Simulation summary

Task: estimate the GGA-PBEsol result for Fe2CoNi2Ir7 (space group Cmm2) (2:2 superlattice).
Answer: formation energy per atom 0.00 eV per atom

Q: What does r²SCAN give for In2BiAs (space group P-4m2)?
A: The unit-cell parameter a is 4.545 angstrom, the unit cell dimension c is 6.448 angstrom, the D_calc is 6.404 g/cm^3, the average nearest-neighbour interatomic distance is 2.745 angstrom and the average distance d_avg from In to the 4 nearest atoms is 2.789 angstrom.

Task: estimate the HSE result for Y2Hf4C3N3 (space group P2/c) (2:2 superlattice).
Answer: density of states within about 0.4 eV of the Fermi energy 0.113 states/eV per atom

Q: What does HSE give for ZrCuSiP (space group P4/nmm) (remark: doubtful: it includes the strain energy of another functional's geometry)?
A: The formation energy per atom is -0.82 eV per atom.